Calculations on In substituting for Pb (site 1 of 2) in LiScPb2O6 (R3) (7.14% In) with PBEsol yield a total magnetization of the cell of 1 μB and a maximum site-projected spin moment of 0.104 μB.

With optB86b-vdW, we obtain for neutral interstitial thallium (Tlᵢ) in YTlGeBr₆ (P312) (27-site supercell) a total magnetization of the cell of 0.996 μB and a maximum site-projected spin moment of 0.113 μB.

Calculations on calcium substituting for scandium (CaSc) in RbKSc₂S₄ (rubidium potassium scandium sulfide) (P6̄m2) (1 out of 8) with rev-vdW-DF2 (remark: doubtful) yield a total magnetization of the cell of 0.388 μB and a maximum site-projected spin moment of 0.035 μB.

With r2SCAN+D3(BJ)-ATM, we obtain for antimony substituting for sulfur (SbS) (site 3 of 3) in hafnium trisulphide (HfS₃) (P2₁/m) (1 out of 24) a total magnetization of the cell of 1 μB and a maximum site-projected spin moment of 0.315 μB.

Calculations on a neutral Se vacancy (next to 3 Co and 1 Cu) in CuFeCo4Se8 (I-4m2) (28-atom cell) with HSE06 (remark: not the ground state; doubtful) yield a total magnetization of the cell of 6 μB and a maximum site-projected spin moment of 3.554 μB.

With LDA, we obtain for tin substituting for selenium (SnSe) in wurtzite zinc monoselenide (P6₃mc) (1 out of 18) (remark: doubtful) a total magnetization of the cell of 0.112 μB and a maximum site-projected spin moment of 0.047 μB.

With LDA, we obtain for a neutral Rb vacancy in RbKCa2Sb2 (P4mm) (24-atom cell) (remark: doubtful) a total magnetization of the cell of 0.000 μB and a maximum site-projected spin moment of 0.000 μB.

With PBEsol, we obtain for a neutral Ni-on-I antisite in LiNi2IO6 (R3) (40-atom cell) (remark: doubtful: the moment doesn't fit the electron count, so bands are partly filled on this k-mesh) a total magnetization of the cell of 5.417 μB and a maximum site-projected spin moment of 1.067 μB.

With HISS, we obtain for a neutral selenium-on-tellurium antisite (SeTe) in CuMnSeTe (Cm) (32-site supercell) a total magnetization of the cell of 0.556 μB and a maximum site-projected spin moment of 4.442 μB.

With r2SCAN+D3(BJ)-ATM, we obtain for a neutral niobium-on-scandium antisite (NbSc) in Sc₂AlNbO₇ (scandium aluminum niobium oxide) (Cm) (33-site supercell) a total magnetization of the cell of 2 μB and a maximum site-projected spin moment of 1.005 μB.

With r2SCAN, we obtain for a neutral niobium-on-tin antisite (NbSn) (4-fold site) in intermetallic Nb₄Pt₅Sn₅ (I4̄) (28-site supercell) a total magnetization of the cell of 1 μB and a maximum site-projected spin moment of 0.387 μB.

With r2SCAN+rVV10, we obtain for calcium substituting for nickel (CaNi) in dinickel orthosilicate (Ni₂SiO₄) (Fd3̄m) (1 out of 16) a total magnetization of the cell of 30 μB and a maximum site-projected spin moment of 1.684 μB.

With r2SCAN+rVV10, we obtain for a neutral scandium-on-indium antisite (ScIn) (site 1 of 2) in ScIn₂CrS₆ (scandium indium chromium sulfide) (R3) (40-site supercell) a total magnetization of the cell of 12 μB and a maximum site-projected spin moment of 2.847 μB.

Calculations on bromine substituting for oxygen (BrO) (site 1 of 2) in nickel(II) metaborate (NiB₂O₄) (C2/c) (Br doping level: 6.25%) with PBEsol (remark: not the ground state) yield a total magnetization of the cell of 7 μB and a maximum site-projected spin moment of 1.588 μB.

Calculations on the neutral magnesium vacancy (VMg) (site 3 of 3) in Mg₃Cd₅Te₈ (magnesium cadmium telluride) (Pm) (32-site supercell) with r2SCAN yield a total magnetization of the cell of 2 μB and a maximum site-projected spin moment of 0.381 μB.

Calculations on niobium substituting for tin (NbSn) in dolomite-type BaB₂SnO₆ (1 out of 4) with AM05 yield a total magnetization of the cell of 1 μB and a maximum site-projected spin moment of 0.714 μB.

Calculations on cadmium substituting for thallium (CdTl) (next to 2 At and 4 Br) in Tl₄Br₃At (Cmmm) (1 out of 16) with r2SCAN yield a total magnetization of the cell of 1 μB and a maximum site-projected spin moment of 0.440 μB.

Calculations on O substituting for F (site 6 of 6) in a sheet of CuV2F12 (8.33% O) with LDA+U yield a total magnetization of the cell of 2 μB and a maximum site-projected spin moment of 1.021 μB.

With r2SCAN+D3(BJ), we obtain for vanadium substituting for titanium in orthorhombic perovskite calcium titanium trioxide (1 out of 8) a total magnetization of the cell of 1 μB and a maximum site-projected spin moment of 0.793 μB.

With PBEsol+D3(BJ), we obtain for Lu substituting for Ba (8-fold site) in Ba3SiO5 (I4/mcm) (1 in 12) a total magnetization of the cell of 1 μB and a maximum site-projected spin moment of 0.421 μB.

With r2SCAN, we obtain for phosphorus substituting for oxygen (PO) in Ca₃BSbO₃ (P6₃/mmc) (1 out of 18) a total magnetization of the cell of 1 μB and a maximum site-projected spin moment of 0.152 μB.

With AK13, we obtain for neutral interstitial carbon (Cᵢ) in SnSi₆C₇ (R3) (28-site supercell) a total magnetization of the cell of 2 μB and a maximum site-projected spin moment of 0.416 μB.

Calculations on a neutral zirconium-on-nickel antisite (ZrNi) (site 1 of 2) in Ni₂ZrSnO₆ (nickel zirconium tin oxide) (R3) (40-site supercell) with r2SCAN+rVV10 (remark: not the ground state) yield a total magnetization of the cell of 12 μB and a maximum site-projected spin moment of 1.580 μB.

Calculations on tellurium substituting for iodine (TeI) (6-fold site) in AgHgSI (Pmma) (1 out of 8) with PBEsol yield a total magnetization of the cell of 0.998 μB and a maximum site-projected spin moment of 0.218 μB.